First-principles data

According to N12, an Y₂PdGa(110) slab (P4/mmm, tetragonal) (12.4 Å film) (remark: doubtful: it includes the strain energy of another functional's geometry) has a surface energy σ of 1.24 J/m².

According to DFT (PBEsol), a K₂Ag₂GeS₄(001) slab (Fddd, orthorhombic) (20.7 Å film) has a surface energy σ of 0.21 J/m².

At the MACE-MPA-0 (machine-learned potential) level, a KNi₂Sb₂P₂(100) slab (Immm, orthorhombic) (9.4 Å film) shows a surface energy σ of 0.58 J/m².

At the AM05 level, a CaMgIn(001) slab (Pnma, orthorhombic) (8.7 Å film) (remark: doubtful: it includes the strain energy of another functional's geometry) shows a surface energy σ of 0.89 J/m².

At the PET-MAD-S 1.6 (machine-learned potential) level, a chalcopyrite CuBSe₂(110) slab (3.7 Å film) shows a surface energy σ of 0.24 J/m².

At the DFT (PBEsol) level, the (111) surface of Cs2NpBr6 (Fm-3m) (12.7 Å film) shows a surface energy σ of 0.05 J/m².

According to DFT-LDA, the (110) surface of IrCo2Al (P4/mmm) (9.2 Å film) (remark: doubtful: it includes the strain energy of another functional's geometry) has a surface energy σ of 3.50 J/m².

At the SevenNet-l3i5 (machine-learned potential) level, the (11-20) surface of ZnReF6 (R-3) (7.8 Å film) shows a surface energy σ of 0.57 J/m².

According to MACE-MPA-0 (machine-learned potential), an ordered Rb₀.₅K₀.₅AgTe(11-20) slab (P-3m1, trigonal) (7.1 Å film) has a surface energy σ of 0.29 J/m².

At the DFT (PBEsol) level, a CoPt(11-20) slab (R3m, rhombohedral) (6.7 Å film) shows a surface energy σ of 2.33 J/m².

At the PET-OMat-S (machine-learned potential) level, a delafossite PdCoO₂(11-20) slab (R-3m, rhombohedral) (5.6 Å film) shows a surface energy σ of 1.28 J/m².

According to HSE06 hybrid DFT, a CsYbS₂(11-20) slab (R-3m, rhombohedral) (7.9 Å film) has a surface energy σ of 0.48 J/m².

At the SevenNet-l3i5 (machine-learned potential) level, the (010) surface of BaSrCrO4 (P21/m) (8.7 Å film) shows a surface energy σ of 0.45 J/m².

At the r2SCAN meta-GGA level, a Ti₂Cr₂C₃N(11-20) slab (R-3m, rhombohedral) (7.3 Å film) shows a surface energy σ of 2.88 J/m².

At the DFT-LDA level, an IrCu₃Al₆(11-20) slab (P3m1, trigonal) (4.1 Å film) (remark: doubtful: it includes the strain energy of another functional's geometry) shows a surface energy σ of 1.73 J/m².

According to MACE-MPA-0 (machine-learned potential), a Rh₆Al₂B(111) slab (Fm-3m, cubic) (4.5 Å film) has a surface energy σ of 1.86 J/m².

At the HSE06 hybrid DFT level, a MgSc₄PdCu₂(11-20) slab (R-3m, rhombohedral) (9.3 Å film) (remark: doubtful: it includes the strain energy of another functional's geometry) shows a surface energy σ of 1.22 J/m².

At the r2SCAN meta-GGA level, the (11-20) surface of V2S3 (R-3c) (5.6 Å film) (remark: doubtful: the cells may be in different spin or electronic states, so their differences needn't come from the stated change) shows a surface energy σ of 0.85 J/m².

At the mBEEF level, a PtNi₃(010) slab (C2/m, monoclinic) (7.8 Å film) (remark: doubtful: it includes the strain energy of another functional's geometry) shows a surface energy σ of 2.24 J/m².

At the TPSS level, an InAl₂N₃(100) slab (Imm2, orthorhombic) (9.6 Å film) (remark: doubtful: it includes the strain energy of another functional's geometry) shows a surface energy σ of 1.89 J/m².

At the MACE-MPA-0 (machine-learned potential) level, the (10-10) surface of Fe3Al2Si (P63/mmc) (12.4 Å film) shows a surface energy σ of 1.80 J/m².

According to r2SCAN meta-GGA, a Ca₂Zn₃Al(10-10) slab (P6₃/mmc, hexagonal) (4.8 Å film) has a surface energy σ of 0.82 J/m².

According to vdW-DF-C09, a Fe₂HfSi₂(010) slab (Pbcm, orthorhombic) (6.9 Å film) (remark: doubtful: it includes the strain energy of another functional's geometry) has a surface energy σ of 2.91 J/m².

According to MACE-MPA-0 (machine-learned potential), the (110) surface of Pt2PdCu3 (P4/mmm) (5.8 Å film) has a surface energy σ of 1.59 J/m².

According to r2SCAN+rVV10, an orthorhombic perovskite NaCoF₃(100) slab (8.4 Å film) (remark: not the ground state; doubtful: it includes the strain energy of another functional's geometry) has a surface energy σ of 0.76 J/m².

At the r2SCAN meta-GGA level, a MgIr₂Zn₆(11-20) slab (R-3m, rhombohedral) (14.6 Å film) shows a surface energy σ of 1.17 J/m².

According to DFT (PBEsol), a CsHgBrI₂(010) slab (P2₁/m, monoclinic) (16.8 Å film) has a surface energy σ of 0.06 J/m².

At the DFT (PBEsol) level, the (001) surface of BiInO3 (Pnma) (5.6 Å film) shows a surface energy σ of 0.56 J/m².

At the HISS level, a B₄P₂AsSb(11-20) slab (R3m, rhombohedral) (6.7 Å film) (remark: doubtful: it includes the strain energy of another functional's geometry) shows a surface energy σ of 1.52 J/m².

According to DFT (PBEsol), the (110) surface of wolframite-type ScNbO4 (P2/c) (7.3 Å film) has a surface energy σ of 1.31 J/m².

At the r2SCAN+D3(BJ)-ATM level, an ordered Mg₀.₅Cd₀.₅S₀.₇₅Se₀.₂₅(010) slab (Cm, monoclinic) (10.3 Å film) shows a surface energy σ of 0.59 J/m².

According to PET-OMat-S (machine-learned potential), an In₅N₃As₂(11-20) slab (R-3m, rhombohedral) (3.5 Å film) has a surface energy σ of 0.22 J/m².